Computed values

crystal  functional  estimated E_C − E_5d(Ce³⁺) [eV]
double perovskite Cs2LiLuCl6  PBEsol, at the ground state's structure  1.60